Calculated properties

α-cristobalite SiO2(101) with 4.9 Si-CH3 per nm², etch step (*O)3Si(CH3) + HCl(g) → (*O)3SiCl + CH4(g) (HCl replacing CH3), lateral cell size: 1.63 nm²; r²SCAN+rVV10; E_HOMO of the reacted slab (E_vac = 0, any gas product removed): -7.53 eV; position of the slab's lowest empty electronic level after the step and loss of any gaseous product (vacuum level set to zero): -0.76 eV; dipole moment change Δμz per cell (z pointing out of the surface, after minus before the step, any volatile product removed): -0.21 e Å
otherwise H-terminated Si(110), reaction Si2Cl6(g) → Si2Cl5* + Cl* (dissociative adsorption) at two bonded surface atoms (bare Si and bare Si), computational cell spanning 1.25 nm^2; r²SCAN+rVV10 (remark: its k-points omit Γ, so the gap may be too wide); E_HOMO − E_vac of the slab before the reaction step: -5.14 eV; E_LUMO − E_vac of the slab before reaction: -4.16 eV